First-principles data

PBEsol gives Lu2AsBi (R-3m) a formation energy of -1.08 eV atom⁻¹.
rev-vdW-DF2 predicts that tetragonal Ti2MoB2 (P4/mbm) has a formation energy of -0.70 eV atom⁻¹.
PBEsol+SOC gives tetragonal Li4TiS4 (I-42m) a formation energy of -1.34 eV atom⁻¹.
rMS-RPBEl gives trigonal Zr5MoN6 (P-3m1) a formation energy of -1.34 eV atom⁻¹.
GAM predicts that hexagonal Lu3Y2GaN6 (P-6m2) (remark: doubtful: it includes the strain energy of another functional's geometry) has a formation energy of -0.79 eV atom⁻¹.
r²SCAN predicts that tetragonal Ta8Ge3C (P422) has a formation energy of -0.23 eV atom⁻¹.
PBEsol gives tetragonal Au2MnGeS4 (I-4) a formation energy of -0.19 eV atom⁻¹.
r2SCAN+rVV10+SOC predicts that PtTeBr2 (P21/m) has a formation energy of -0.53 eV atom⁻¹.